Computed values

Within r²SCAN, CsTa8Si2Te8 in P4/m is found to have a density of 8.26 g/cm³, a cohesive energy of 5.51 eV/atom and a states at Fermi level of 0.128 per eV per atom.
Within HSE06, CuAu-type InGaP2 is found to have a calculated band gap of 1.82 eV. Experimentally, Ga0.5In0.5P (alloy, F-43m) has a band gap of 1.9 eV (298 K, direct, random alloy (disordered Ga/In)).
The (10-11) surface of Na7Bi2Nb5O21 in R3 was studied in r²SCAN (remark: may be polar), where its surface energy equals 1.06 J/m2.
Cs2K2MgIn2As4 in Pccm was studied in r²SCAN, where its shear modulus equals 9 GPa and its Young's modulus equals 24 GPa.
Within r²SCAN, Ba2ZnMoO6 in Fm-3m is found to have a magnetic moment of 0.00 μB/atom.
The (150) surface plane of Y2AlN (yttrium aluminum nitride) in Cmcm was studied in r²SCAN, where its surface energy equals 1.06 J/m2.
Pt8Ag14F in P2/m was studied in r²SCAN, where its formation energy equals -0.13 eV/atom.
Within r²SCAN, RbLiO in Pnma is found to have a shear modulus of 13 GPa and a Young's modulus of 35 GPa.
K15In7Ir8O30 in C2/m was studied in r²SCAN, where its volume equals 13.6 Å³/atom.
MgHg8Zn3S12 (magnesium mercury zinc sulfide) in Fmm2 was studied in r²SCAN, where its binding energy of a hydrogen-like donor equals 4.2 meV, its orbital radius of a hydrogen-like donor equals 99.4 Å and its static permittivity that screens a point charge equals 17.2.
Within r²SCAN, Ba2CeThO6 (barium cerium thorium oxide) in P21/c is found to have a formation energy of -3.52 eV/atom.
The (130) surface of HfTi4N6 in Cmcm was studied in r²SCAN, where its surface energy equals 1.66 J/m2.
Within r²SCAN, Sc12Co2OsSi2Sb in Immm is found to have a formation energy of -0.54 eV/atom.
The (110) surface plane of Lu2Sc4WN8 (lutetium scandium tungsten nitride) in C2/m was studied in LDA, where its surface energy equals 1.29 J/m2.
Hg3Ga2S6 (mercury gallium sulfide) in Fdd2 (no spin) was studied in r²SCAN, where its density equals 6.00 g/cm³ and its cohesive energy equals 2.73 eV/atom.
Within r²SCAN, Cs5TlTa5VF36 in P-1 is found to have a magnetic moment of 0.00 μB/atom.
The (10-10) surface plane of LuScSb2 (lutetium scandium antimonide) in P-3m1 was studied in r²SCAN+rVV10, where its work function equals 4.84 eV.
Within HSEsol, CuMg7Hg23BS32 in Cm is found to have a formation energy of -0.54 eV/atom.
Within r²SCAN, the H interstitial (H_i) in intermetallic Pt3InGa5 in Imm2 is found to have a binding energy of one added H atom of -0.72 eV, a volume that one added H atom takes up of 2.9 Å³ and a change of the cell's net moment with one H atom added of 0.00 μB.
Mg16Hf15CoB64 (magnesium hafnium cobalt boride) in P6/mmm was studied in r²SCAN (remark: the magnetic order is undecided), where its largest atomic moment equals 2.03 μB, its magnetisation equals 0.03 T and its size of the spin polarisation at Fermi level equals 4 %.
the intermetallic FeRuGa6 (110) surface in Cmmm (no spin) was studied in r²SCAN, where its surface energy equals 1.59 J/m2.
The (111) surface plane of LiAl5Te8 (lithium aluminum telluride) in C2 was studied in r²SCAN+rVV10, where its surface energy equals 0.52 J/m2.
Within r²SCAN, Zn4Ga6O12S in I-43m is found to have a calculated band gap of 2.89 eV.
Within r²SCAN, LiTaB3 in R-3m is found to have a volume of 10.3 Å³/atom.